Computed values

According to r2SCAN, monoclinic AgRhSr₄ [C2/c] has a states at the Fermi level of 0.58 per eV per atom.
According to r2SCAN, tetragonal Rh₂ScGe [I4/mmm] has a states at the Fermi level of 0.25 per eV per atom.
According to r2SCAN, Zr6CP2 [C2/m] has a states at the Fermi level of 0.65 per eV per atom.
At the r2SCAN level, tetragonal Y₂Rh₅Ge₂Bi [P4/mbm] shows a states at the Fermi level of 0.66 per eV per atom.